optB86b-vdW gives orthorhombic ordered Sn₀.₂₅Ge₀.₂₅Si₀.₅O₂ (Cmm2) (-1% (001) biaxial strain) a hole mass (harmonic mean over directions) of 1.364 m_e.
PBEsol gives a 2D sheet of NaSbSeTe an ionization potential of 4.7 eV.